{"compound": "bimolecular gas-phase exchange RuCl₄ + Zn(C₂H₅)₂ → Ru(C₂H₅)Cl₃ + Zn(C₂H₅)Cl", "method": "ωB97X-D3(BJ)", "Zn-C distance (reacting bond in the second reactant) [Å]": 1.96, "Zn-C Mayer bond order (reacting bond in the second reactant)": 0.97, "Hirshfeld charge on the Zn in the second reactant [e]": 0.48}